Computed values

DFT-r2SCAN run on HgGeS in P21/m finished: incompressibility = 17 GPa
DFT-r2SCAN run on V13Cr3 in Amm2 finished: incompressibility = 205 GPa
DFT-r2SCAN run on Zn18IrW17N36 in P1 finished: incompressibility = 278 GPa
r2SCAN+rVV10 run on LaPdSb2 in P4/nmm finished: incompressibility = 72 GPa